Compound	Space group	Method	Density of electronic states g(E) within roughly 0.4 eV on either side of the Fermi level [states/eV per atom]
Ni$_2$B	I4/mcm, tetragonal	r2SCAN+SOC	0.619